Calculations on the (100) surface of Co2NiSi6 (I4/mmm) (5.6 Å film) with DFT (PBEsol) yield a mean NN distance of 2.285 angstrom, a film thickness (nucleus to nucleus) of 3.757 angstrom and a minimum atomic pair distance r$_{min}$ of 2.267 angstrom.